First-principles data

formula, system, functional, remark, C_Q(¹¹⁵In) [MHz], electric-field-gradient (EFG) asymmetry η
amorphous InGaZnO4, "In atom (bonded to 5 O; 3.94 Å from the defect) at an O vacancy holding two H (charge 0; as one H on metal and a hydroxyl; the missing O was bonded to 3 In; nearest metals In at 2.0 Å, In at 2.1 Å, In at 2.3 Å, Zn at 3.0 Å and Zn at 3.2 Å)", r2SCAN, "such values missed their lab check, which had only other elements; a learned potential made the glass; it may ionize in a larger cell; includes a lasting rearrangement of the glass", 292, 0.79